Computed values

- solid Y(C11H21Si2)3 (C11H21Si2 has SMILES C[Si](C)(C)c1cc[c-]([Si](C)(C)C)c1), crystalline molecular solid, P21/c symmetry, primitive-cell Z = 4: rev-vdW-DF2 mean r(Y–C) 2.704 Å, nearest C–H distance between neighboring molecules 2.70 Å, shortest intermolecular hydrogen–hydrogen contact distance 2.26 Å, shortest intermolecular carbon–carbon contact distance 3.48 Å